First-principles data

Within AM05, monoclinic Sn6Te3Se2 (C2/m) (remark: doubtful: it includes the strain energy of another functional's geometry) is found to have an enthalpy of mixing ΔH_mix from the C2/m end members Sn6Se5 and Sn6Te5 of -5.845 meV atom⁻¹.
Within SevenNet-0 (machine-learned potential), Na2ThP2 (P-3m1) is found to have a wavenumber of the lowest-lying optical phonon at the Brillouin zone centre (negative if imaginary) of 110.0 1/cm.